Computed values

Within PET-OMat-S (machine-learned potential), the Hf-Zr-Sn compound HfZrSn (space group P6̄2m, hexagonal) is found to have an elastic constant C44 of 65.22 GPa, a Poisson's ratio (Hill average) of 0.303, a longitudinal speed of sound in a polycrystal of 4.343 km/s, a transverse speed of sound in a polycrystal of 2.308 km/s and an elastic Debye temperature of 270.8 K. BaMgAu2Al2 (space group P-3m1) was studied in PET-MAD-S 1.6 (machine-learned potential), where its elastic constant C44 equals 20.40 GPa, its Poisson's ratio (Hill average) equals 0.297, its longitudinal speed of sound in a polycrystal equals 3.812 km/s, its transverse speed of sound in a polycrystal equals 2.047 km/s and its elastic Debye temperature equals 239.2 K. Within SevenNet-l3i5 (machine-learned potential), sodium actinium lead selenide (NaAcPb₂Se₄) (space group I4̄m2, tetragonal) is found to have an elastic constant C44 of 12.99 GPa, a highest zone-centre vibration of the computed cell of 130.7 cm⁻¹, a Poisson's ratio (Hill average) of 0.279, a longitudinal speed of sound in a polycrystal of 3.134 km/s, a transverse speed of sound in a polycrystal of 1.735 km/s and an elastic Debye temperature of 184.9 K. Within DFT-PBEsol, manganese hafnium fluoride (MnHfF₆) (space group R3̄, rhombohedral) is found to have an elastic constant C44 of 25.94 GPa, a largest spin moment on one atom of 4.370 μB, a Poisson's ratio (Hill average) of 0.031, a longitudinal speed of sound in a polycrystal of 3.026 km/s, a transverse speed of sound in a polycrystal of 2.105 km/s and an elastic Debye temperature of 264.3 K. Within SevenNet-0 (machine-learned potential), the Rh-Co-Pt compound RhCo₂Pt (space group I4̄m2, tetragonal) is found to have an elastic constant C44 of 86.81 GPa, a Poisson's ratio (Hill average) of 0.389, a longitudinal speed of sound in a polycrystal of 4.818 km/s, a transverse speed of sound in a polycrystal of 2.058 km/s and an elastic Debye temperature of 294.0 K. Within SevenNet-0 (machine-learned potential), Ta3Nb4Mn (space group P4/mmm) is found to have an elastic constant C44 of 14.78 GPa, a Poisson's ratio (Hill average) of 0.450, a longitudinal speed of sound in a polycrystal of 4.401 km/s, a transverse speed of sound in a polycrystal of 1.333 km/s and an elastic Debye temperature of 174.6 K. barium strontium gold oxide (Ba₂Sr₂Au₂O) (space group I4/mmm, tetragonal) was studied in MACE-MPA-0 (machine-learned potential), where its elastic constant C44 equals 5.30 GPa, its highest zone-centre vibration of the computed cell equals 216.1 cm⁻¹, its Poisson's ratio (Hill average) equals 0.357, its longitudinal speed of sound in a polycrystal equals 2.603 km/s, its transverse speed of sound in a polycrystal equals 1.228 km/s and its elastic Debye temperature equals 128.2 K. the Fe-Pt-Pd compound Fe₉PtPd₂ (space group P3̄m1, trigonal) was studied in EAM (force field), where its elastic constant C44 equals 39.26 GPa, its Poisson's ratio (Hill average) equals 0.358, its longitudinal speed of sound in a polycrystal equals 4.497 km/s, its transverse speed of sound in a polycrystal equals 2.116 km/s and its elastic Debye temperature equals 306.2 K.